When the (010) surface plane of BaO₃ (Aea2, orthorhombic) (film 7.1 angstroms in thickness) is calculated with HSE, the valence band maximum below the vacuum level is 5.24 eV.